Simulation summary

Within rev-vdW-DF2, the reaction Ru(Me-amd)2(CO)2* → Ru(Me-amd)(CO)2* + Me-amd* on Ru(10-15) precovered with 23.6 B per nm² (1.69 nm² cell, Me-amd: N,N'-dimethylacetamidinate) (remark: the search may have missed a lower arrangement of the layer; the barrier may be too low, as DFT didn't follow the whole path) is found to have a Ru-N distance in the transition state (breaking bond) of 3.21 Å, a magnitude of the transition state's imaginary frequency (rigid slab) of 43 cm-1, a net Bader charge on the adsorbate in the transition state of -1.46 e and a zero-point correction to the forward barrier of -0.06 eV.